DFT results

| formula | symmetry | theory | result |
|---|---|---|---|
| KGd₄H₃Br₈ | #6 | r2SCAN | calculated density 4.76 g cm⁻³; E_compound − E_competing phases 38 meV per atom; cohesive energy 3.88 eV atom⁻¹ |
| NiPd₆In | #225 | r2SCAN | calculated density 11.22 g cm⁻³ |
| In₂SbTe₂ | #164 | r2SCAN+rVV10 | calculated density 5.77 g cm⁻³; E_compound − E_competing phases 119 meV per atom; cohesive energy 2.85 eV atom⁻¹; Fermi-level density of states 0.25 per eV per atom |
| Au2IrWSe6 | P1 | r2SCAN+rVV10 | calculated density 8.77 g cm⁻³; E_compound − E_competing phases 143 meV per atom; cohesive energy 4.20 eV atom⁻¹; Fermi-level density of states 0.30 per eV per atom |
| Mo₃Ag₂Si₅ | #129 | r2SCAN | calculated density 7.40 g cm⁻³; E_compound − E_competing phases 119 meV per atom; cohesive energy 4.85 eV atom⁻¹; Fermi-level density of states 0.29 per eV per atom |
| CaCu₃Tc₄O₁₂ | #204 | r2SCAN+U+rVV10 | calculated density 6.47 g cm⁻³; E_compound − E_competing phases -18 meV per atom |
| Ba₂SrSiO | #62 | r2SCAN+rVV10 | calculated density 4.68 g cm⁻³; cohesive energy 4.26 eV atom⁻¹ |
| Li₂Ti₂VN₅ | #36 | r2SCAN | calculated density 3.58 g cm⁻³; E_compound − E_competing phases 42 meV per atom; cohesive energy 5.45 eV atom⁻¹ |
| ScGaTiO₅ | #14 | r2SCAN+U | calculated density 4.98 g cm⁻³ |
| NiSi₂S₅ | #63 | r2SCAN+rVV10 | calculated density 2.85 g cm⁻³; E_compound − E_competing phases 57 meV per atom; cohesive energy 4.38 eV atom⁻¹ |
| LiTi₂Co₂Rh₄InSn₂ | #139 | PBEsol | calculated density 9.41 g cm⁻³; E_compound − E_competing phases 27 meV per atom; Fermi-level density of states 0.36 per eV per atom |
| K3LiGe4 | Pnma | r2SCAN | calculated density 2.94 g cm⁻³; E_compound − E_competing phases -3 meV per atom; cohesive energy 2.78 eV atom⁻¹ |
| CsRbRuO4 | Pnma | r2SCAN | calculated density 4.32 g cm⁻³; cohesive energy 4.20 eV atom⁻¹ |
| aluminium orthovanadate | #152 | r2SCAN+rVV10 | calculated density 2.69 g cm⁻³; E_compound − E_competing phases 56 meV per atom; cohesive energy 6.18 eV atom⁻¹ |
| MnGa2Si3 | P-4m2 | r2SCAN | calculated density 4.38 g cm⁻³; E_compound − E_competing phases 79 meV per atom; cohesive energy 3.86 eV atom⁻¹; Fermi-level density of states 0.25 per eV per atom |
| Ta₃N₄ | #123 | r2SCAN | calculated density 12.30 g cm⁻³; E_compound − E_competing phases 222 meV per atom; cohesive energy 7.23 eV atom⁻¹; Fermi-level density of states 0.24 per eV per atom |